First-principles data

Q: What does r2SCAN+rVV10 give for a Cu2SnTe3(010)/SiC(110) (F-43m) junction (remark: this method failed a lab check: work of separation)?
A: The interfacial work of separation is 1.65 J m-2.